Formula & Symmetry & Case & Method & Remark & Result \\
\hline
reactant complex of the gas-phase reaction HfCpCl3 + Si(NH2)4 → Hf(NHSi(NH2)3)Cl3 + CpH & - & singlet; second reactant: a molecular model of an amino group; surface modeled: silicon nitride & ωB97X-D3(BJ) & - & d(Hf–C) for the bond broken by the reaction 2.50 angstrom; Hf-C MBO (bond broken on reaction) 1.84; d(H–N) for the bond broken by the reaction 1.01 angstrom; H-N MBO (bond broken on reaction) 0.89; Hf–N distance (bond formed in the reaction) 2.37 angstrom; bond order (Mayer) of the Hf–N bond formed on going from reactants to products 0.49 \\
WCl₆ adsorbed on the clean Cu(111) surface & - & undissociated, 1.14 molecules/nm² & r2SCAN+rVV10 & - & deformation energy of the substrate 0.06 eV; adsorbate deformation energy 0.61 eV; interaction energy between the distorted adsorbate and distorted surface -3.07 eV; ΔEc,nl on adsorption (nonlocal dispersion term) -0.61 eV \\
undercoordinated Si atom with three O neighbours near the interface of 4H-SiC/SiO₂ on the polar faces of the 4H-SiC & - & 4.6 Å into the amorphous SiO2 from interface 1, the Si face, (0001), of 4H-SiC against SiO2, total charge 0, reaction: Si-H → bare Si + H on a nearby anion & HSE06 + transition-state theory with a kT/h prefactor & one path at one site in one model; this method missed its lab check & log10 of the forward rate constant (s⁻¹) from the ZPE-corrected barrier at 125 °C -32.8; log10 of the forward rate constant (s⁻¹) from the ZPE-corrected barrier at 400 °C -13.9; decadic logarithm of the ZPVE-corrected rate constant of the reverse reaction in s⁻¹ at 125 °C -3.2; decadic logarithm of the ZPVE-corrected rate constant of the reverse reaction in s⁻¹ at 400 °C 3.6 \\
NiSi2 & Fm-3m & Ge on Ni's site & r2SCAN & not checked against measurements & triply degenerate eigenvalue of the elastic dipole tensor (> 0 for dilatation of the crystal) 15.9 eV \\
gaseous Si2H5(NiPr2) & - & name: (diisopropylamino)disilane & ωB97M-V//ωB97X-D3(BJ) & the ion is at best metastable & adiabatic electron affinity (EA_a) -0.65 eV \\
pristine rutile TiO₂(110) & - & etch step SOCl2(g) → Cl (on 1 Ti) + SOCl (on 1 O and 1 Ti) (SOCl2 breaking its S-Cl bond), 1.15 nm² supercell & rev-vdW-DF2//r2SCAN+rVV10 & not checked against measurements; sensitive to the slab's thickness & forward activation barrier starting from the adsorbed reactant 0.20 eV; transition-state energy relative to the separated reactants -0.65 eV; reverse activation energy 1.08 eV; effective activation energy Ea,eff (largest uphill climb from any state to a later one) 0.20 eV \\
a-InGaZnO₄ (cooling rate 3 K/ps) & - & O atom (bonded to 1 In and 2 Ga; to 1 In, 2 Ga and 1 Zn without the defect; 3.84 Å from the defect) at interstitial H (charge -1; as a hydroxyl; nearest metals Ga at 2.4 Å, In at 2.6 Å, Ga at 2.7 Å, Ga at 2.9 Å and Zn at 3.1 Å) & r2SCAN & not checked against measurements; a learned potential made the glass; metals trap two of the electrons, and in HSE06 such forms are almost never as stable as charge +1; without the cell's charged background, about 0.2 eV higher per unit of positive charge; with the core hole its sign may differ & initial-state oxygen 1s core-electron binding energy minus its mean value in the film without defects -0.31 eV; initial-state chemical shift of the O 1s XPS binding energy from the same atom's defect-free value -0.60 eV \\
AlN(0001), with NH2 on three in four of the top Al atoms and NH3 on the rest & - & HfCl4 adsorbed, 1.00 nm² cell & ωB97M-V//r2SCAN+rVV10 & not checked against measurements; the polar slab has an unscreened field & molecular adsorption energy (negative if bound) -1.92 eV \\